First-principles data

r2SCAN+rVV10 predicts that the Pm-3m LaPb3(110)/F-43m BeTe(110) interface has a shortest film–substrate distance of 2.65 Å and an interface dipole potential of -0.87 eV.

DFT-r2SCAN predicts that the YIr2/AlN(000-1) contact has an interfacial energy σ of 1.68 J/m².

r2SCAN+rVV10 predicts that CuZn(110) in contact with X2 oxyorthosilicate-structured Y2SiO5(−111) (remark: this method failed a lab check: a work of adhesion's change between two substrates) has a W_sep of 1.00 J/m², a min(W_sep, 2γ_metal) of 1.00 J/m² and a contact angle of 112 degrees.

r2SCAN+rVV10 with dielectric-dependent hybrid r2SCAN band edges predicts that the F-43m BeTe(110)/P-4m2 Si3Ge(112) [diamond structure (110)] heterointerface, fit 3 (remark: this method missed its lab check) has a valence-band edge of the film above that of the substrate of -0.70 eV and a conduction-band edge of the film above that of the substrate of 1.22 eV.